According to r2SCAN+rVV10//rev-vdW-DF2, NCCN(ads) → CCN(ads) + N(ads) on the Ru(10-15) surface (remark: not checked against measurements) has a reaction energy (each species adsorbed separately) of -1.34 eV. According to RPBE//r2SCAN+rVV10, the etch step *MoCl + *Cl → MoCl2(g) (the Mo is an adatom, and takes Cl from the terrace) on Mo(110) with 0.9 Cl per nm² on its terrace (1.12 nm² cell) (remark: not checked against measurements; the initial surface has a lower form) has a reaction energy (to the adsorbed product in its lowest form found) of -0.42 eV.